HSE06 with spin–orbit coupling gives holes in RuSe2 in Pa-3 a thermoelectric power (TEP) at 600 K with doping of 1e+18 per cubic centimetre of 882 μV/K, a thermoelectric power (TEP) at 600 K with doping of 1e+19 per cubic centimetre of 684 μV/K, a thermoelectric power (TEP) at 600 K with doping of 1e+20 per cubic centimetre of 486 μV/K and a thermoelectric power (TEP) at 600 K with doping of 1e+21 per cubic centimetre of 290 μV/K.

HSE06 gives valence-band holes in antiperovskite Dy<sub>3</sub>AlC a thermoelectric power (TEP) at 600 K with doping of 1e+18 per cubic centimetre of -28 μV/K, a thermoelectric power (TEP) at 600 K with doping of 1e+19 per cubic centimetre of -26 μV/K, a thermoelectric power (TEP) at 600 K with doping of 1e+20 per cubic centimetre of -4 μV/K and a thermoelectric power (TEP) at 600 K with doping of 1e+21 per cubic centimetre of 76 μV/K.

r2SCAN with spin–orbit coupling gives valence-band holes in Sr<sub>2</sub>GeTe<sub>2</sub>S<sub>2</sub> in P2<sub>1</sub>/m (remark: The undoped crystal's own electrons and holes change the coefficient by 10 μV/K or more up to 10¹⁸ per cm³ at 600 K and up to 10¹⁹ at 900 K, and the second set's often at heavier doping and lower temperature too. Those values hang on the gap, and on giving electrons and holes the same relaxation time. r2SCAN usually makes a gap too narrow. HSE06 gives these bands a gap of 0.99 eV) a thermoelectric power (TEP) at 600 K with doping of 1e+21 per cubic centimetre of 43 μV/K.

HSE06 with spin–orbit coupling predicts that conduction electrons in HfGa<sub>2</sub> in I4<sub>1</sub>/amd has a thermoelectric power (TEP) at 600 K with doping of 1e+20 per cubic centimetre of 8 μV/K.

HSE06 with spin–orbit coupling gives conduction electrons in SrSnP in P4/nmm a thermoelectric power (TEP) at 600 K with doping of 1e+18 per cubic centimetre of -4 μV/K and a thermoelectric power (TEP) at 600 K with doping of 1e+19 per cubic centimetre of -4 μV/K.

r2SCAN with spin–orbit coupling predicts that conduction electrons in MgOs<sub>3</sub>B<sub>4</sub> in Cmcm (remark: The undoped crystal's own electrons and holes change the coefficient by 10 μV/K or more up to 10²¹ per cm³ at 300 K, up to 10²¹ at 600 K and up to 10²¹ at 900 K, and the second set's often at heavier doping and lower temperature too. Those values, of which some even have their sign reversed, hang on the overlap, and on giving electrons and holes the same relaxation time. r2SCAN can close a real gap. HSE06 gives these bands no gap) has a thermoelectric power (TEP) at 600 K with doping of 1e+20 per cubic centimetre of 1 μV/K.

HSE06 with spin–orbit coupling gives conduction electrons in Ba<sub>5</sub>Sn<sub>3</sub> in I4/mcm a thermoelectric power (TEP) at 600 K with doping of 1e+20 per cubic centimetre of 1 μV/K.

r2SCAN with spin–orbit coupling gives holes in ZnS in P3m1 a thermoelectric power (TEP) at 600 K with doping of 1e+18 per cubic centimetre of 674 μV/K, a thermoelectric power (TEP) at 600 K with doping of 1e+19 per cubic centimetre of 476 μV/K, a thermoelectric power (TEP) at 600 K with doping of 1e+20 per cubic centimetre of 283 μV/K and a thermoelectric power (TEP) at 600 K with doping of 1e+21 per cubic centimetre of 116 μV/K.

HSE06 with spin–orbit coupling gives valence-band holes in Pb<sub>4</sub>TiO<sub>6</sub> in Cc a thermoelectric power (TEP) at 600 K with doping of 1e+21 per cubic centimetre of 136 μV/K.

r2SCAN with spin–orbit coupling gives conduction electrons in SrCuP in P6<sub>3</sub>/mmc (remark: The undoped crystal's own electrons and holes change the coefficient by 10 μV/K or more up to 10²⁰ per cm³ at 300 K, up to 10²⁰ at 600 K and up to 10²¹ at 900 K, and the second set's often at heavier doping and lower temperature too. Those values, of which some even have their sign reversed, hang on the overlap, and on giving electrons and holes the same relaxation time. r2SCAN can close a real gap. HSE06 gives these bands a gap of 0.35 eV) a thermoelectric power (TEP) at 600 K with doping of 1e+19 per cubic centimetre of 9 μV/K.

r2SCAN with spin–orbit coupling gives conduction electrons in AsTe in P-3m1 (remark: The undoped crystal's own electrons and holes change the coefficient by 10 μV/K or more up to 10²⁰ per cm³ at 300 K, up to 10²⁰ at 600 K and up to 10²⁰ at 900 K, and the second set's often at heavier doping and lower temperature too. Those values hang on the overlap, and on giving electrons and holes the same relaxation time. r2SCAN can close a real gap) a thermoelectric power (TEP) at 600 K with doping of 1e+18 per cubic centimetre of -25 μV/K and a thermoelectric power (TEP) at 600 K with doping of 1e+19 per cubic centimetre of -34 μV/K.

r2SCAN with spin–orbit coupling predicts that holes in Ba3Sn2 in P43212 (remark: The undoped crystal's own electrons and holes change the coefficient by 10 μV/K or more up to 10¹⁹ per cm³ at 600 K and up to 10²⁰ at 900 K, and the second set's often at heavier doping and lower temperature too. Those values, of which some even have their sign reversed, hang on the gap, and on giving electrons and holes the same relaxation time. r2SCAN usually makes a gap too narrow. HSE06 gives these bands a gap of 0.71 eV) has a thermoelectric power (TEP) at 600 K with doping of 1e+18 per cubic centimetre of 31 μV/K.

r2SCAN with spin–orbit coupling gives conduction electrons in rhombohedral bismuth telluride (remark: The undoped crystal's own electrons and holes change the coefficient by 10 μV/K or more up to 10¹⁹ per cm³ at 300 K, up to 10¹⁹ at 600 K and up to 10²⁰ at 900 K, and the second set's often at heavier doping and lower temperature too. Those values, of which some even have their sign reversed, hang on the gap, and on giving electrons and holes the same relaxation time. r2SCAN usually makes a gap too narrow. HSE06 gives these bands a gap of 0.09 eV) a thermoelectric power (TEP) at 600 K with doping of 1e+18 per cubic centimetre of 9 μV/K.

r2SCAN with spin–orbit coupling gives conduction electrons in Zn<sub>7</sub>P<sub>10</sub> in Fdd2 a thermoelectric power (TEP) at 600 K with doping of 1e+21 per cubic centimetre of -82 μV/K.

HSE06 with spin–orbit coupling gives valence-band holes in MgNiF<sub>6</sub> in R-3 (remark: The holes are so heavy that they may hop rather than move in bands, which the calculation assumes) a thermoelectric power (TEP) at 600 K with doping of 1e+18 per cubic centimetre of 912 μV/K, a thermoelectric power (TEP) at 600 K with doping of 1e+19 per cubic centimetre of 713 μV/K, a thermoelectric power (TEP) at 600 K with doping of 1e+20 per cubic centimetre of 515 μV/K and a thermoelectric power (TEP) at 600 K with doping of 1e+21 per cubic centimetre of 316 μV/K.

HSE06 with spin–orbit coupling predicts that valence-band holes in Cu<sub>2</sub>SiO<sub>3</sub> in Imm2 has a thermoelectric power (TEP) at 600 K with doping of 1e+18 per cubic centimetre of 827 μV/K, a thermoelectric power (TEP) at 600 K with doping of 1e+19 per cubic centimetre of 628 μV/K, a thermoelectric power (TEP) at 600 K with doping of 1e+20 per cubic centimetre of 431 μV/K and a thermoelectric power (TEP) at 600 K with doping of 1e+21 per cubic centimetre of 238 μV/K.